Simulation summary

Crystal	Symmetry	Case	Method	Remark	Result
D019 titanium trialuminide	-	-	PBEsol	-	cell volume per atom 16 Å³ per atom
ZnPt₂Rh	Cmmm, orthorhombic	-4.5% biaxial strain parallel to (001), zero out-of-plane strain	WC	-	DOS within ~0.2 eV of EF 0.719 states/eV per atom; ⟨vF⟩ 5.231 10⁵ m/s
NbHfGe₂	R-3m, rhombohedral	-	PBEsol	-	elastic stiffness c13 121.2 GPa; elastic stiffness c33 179.5 GPa; elastic stiffness c44 110.5 GPa; ħω_p (directional average) 3.939 eV; free-carrier plasma energy in the ab plane 4.124 eV; c-axis unscreened plasma energy 3.542 eV
GaInAg₂SeTe₃	P1, triclinic	under 4 GPa pressure	HISS+SOC	-	cell volume per atom 28 Å³ per atom
Zn₃Sr₂Ge	R-3m, rhombohedral	-	rMS-RPBEl	doubtful: it includes the strain energy of another functional's geometry	formation enthalpy -0.2 eV per atom
ZrIr2Zn	Fm-3m	on the lattice of ZrCu2Zn	PBEsol	-	λe-ph 0.046; average distance an electron travels between collisions at 300 K 60.30 nm
Au₂FeMn₃C₂	Pm, monoclinic	-	r2SCAN+rVV10	doubtful: it includes the strain energy of another functional's geometry	formation enthalpy -0.1 eV per atom
Pt₂Ru₂TiHf₃Sb₄	C2, monoclinic	-	SevenNet-l3i5 (machine-learned potential)	-	cell volume per atom 21 Å³ per atom
Hf2V3Mn	R-3m	-	optPBE-vdW	-	cell volume per atom 16 Å³ per atom
Ba2GeO4	Ama2	-	rigid-ion Morse (force field)	-	Hill shear modulus 17.88 GPa; VRH Young's modulus 48.12 GPa; Voigt-Reuss-Hill Poisson ratio ν_VRH 0.345; polycrystalline longitudinal elastic wave velocity vl 3.806 km s⁻¹; polycrystalline shear wave velocity 1.849 km s⁻¹; Debye temperature from elastic constants 233.3 K
magnesium thiogallate (MgGa₂S₄)	P-42m, tetragonal	-	r2SCAN	without LO-TO splitting	top zone-centre optical mode 358 cm^-1
TiAg₂BaF₈	P2/m, monoclinic	+1.5% biaxial strain parallel to (100), zero out-of-plane strain	r2SCAN+rVV10	-	strain energy per atom 2.686 meV atom⁻¹; avg. in-plane stress (+ = tension) 1.805 GPa